First-principles data

HSE06 predicts that a germanium vacancy close to the interface between SiO2 and Si0.75Ge0.25(110) strained to the Si lattice constant (2.8 Å into the Si0.75Ge0.25 from interface 1, at a site bonded to 4 Si, Fermi level at the VBM of Si0.75Ge0.25, against Ge) (remark: one site in one model; not checked against measurements) has a formation energy (charge -1) of 4.48 eV.

RPBE//rev-vdW-DF2 gives Al(CH3)2 adsorbed on Al-terminated Al3Ta(110) precovered with 17.9 Ta per nm² (slab cell with a surface area of 1.4 nm²) (remark: the same calculation in rev-vdW-DF2 missed its lab check on clean surfaces) a formation energy (against Al(s), CH4(g) and H2(g)) of -0.27 eV and a change in adsorption energy from the clean surface (positive if weaker) of -1.55 eV.

HSE06 gives a Si vacancy near the interface of SiO2 on 4H-SiC(11-20) (2.3 Å into the 4H-SiC from interface 1, at a site bonded to 4 C, Fermi level at the VBM of 4H-SiC, against Si) (remark: one site in one model; the defect moves or rebonds away from this site; not checked against measurements) a formation energy (charge -1) of 9.13 eV.

rev-vdW-DF2 gives CH3CH(CH2)CH3 adsorbate on Ni2Al3(10-11), Al-terminated (remark: this method missed its lab check) a formation energy (against CH4(g) and H2(g)) of 1.55 eV.